DFT results

At the r²SCAN level, Ti11B10 [Cmmm] shows a weighted surface energy of the Wulff shape of 2.50 J m-2, a proportion of the equilibrium particle surface occupied by the dominant facet type of 35 %, a Wulff shape flatness of 1.37, an elongation of the Wulff polyhedron of 1.04, a Wadell sphericity of the Wulff polyhedron of 0.89 and a 5 nm particle formation energy of -0.603 eV/atom.